First-principles data

Crystal; Symmetry; Functional; Plasma frequency ωp [eV]; rms electron group velocity at EF [×10⁵ m/s]; Resistivity–mean free path product (ρλ) [×10⁻¹⁶ Ω m²]; Minimum plasma energy ħω_p [eV]; Largest principal value of ωp [eV]; Best-axis ρλ [×10⁻¹⁶ Ω m²]
Ba3Pd4Al2; C2/m, monoclinic; r2SCAN meta-GGA; 3.10; 4.28; 23.9; 2.03; 3.95; 16.6
Sc2TiAl9; P4/mmm, tetragonal; r2SCAN meta-GGA; 5.00; 7.06; 16.2; 4.95; 5.02; 15.5
Ba3Ge2Si; Pnma, orthorhombic; r2SCAN meta-GGA; 1.01; 1.74; 95.7; 0.69; 1.40; 59.5
Ca2AlSn2; C2/m, monoclinic; r2SCAN meta-GGA; 2.21; 4.10; 43.9; 1.93; 2.51; 35.9
La2MgRh4P3; P-4m2; r2SCAN meta-GGA; 2.91; 3.63; 22.9; 2.22; 3.19; 19.4
Ca2Ni4InSn3; P-4m2, tetragonal; r2SCAN meta-GGA; 4.50; 5.05; 12.7; 3.71; 4.84; 10.6
Na4MnPu3Se8; R-3m, rhombohedral; r2SCAN+rVV10; 0.29; 0.37; 288; 0.04; 0.36; 197
SrAg8Ga4; I4/mmm, tetragonal; r2SCAN meta-GGA; 5.28; 8.37; 16.0; 4.75; 6.21; 11.8
α-ThSi2-type YbSi2; -; r2SCAN meta-GGA; 3.09; 4.11; 23.2; 2.95; 3.16; 21.8
YAu4In; Cmmm, orthorhombic; r2SCAN meta-GGA; 4.93; 7.17; 15.6; 4.73; 5.25; 13.0
Pd8Si2S; C2/m, monoclinic; r2SCAN meta-GGA; 3.93; 4.92; 16.9; 2.94; 4.54; 14.0
Zr3Al5; Cmcm, orthorhombic; r2SCAN meta-GGA; 2.99; 4.39; 25.5; 2.64; 3.30; 22.6